DFT results

1. S diffusion along the Σ9 (114)[1-10] symmetric tilt grain boundary in fcc Rh: PBEsol (remark: the same calculation in r2SCAN missed its lab check) migration barrier of the S_Rh–V_Rh complex in the [1-10] direction 0.98 eV, migration barrier of the S_Rh–V_Rh complex in the [22-1] direction 1.49 eV, migration energy of the S interstitial or interstitialcy along [1-10] 1.02 eV, migration energy of the S interstitial or interstitialcy along [22-1] 2.57 eV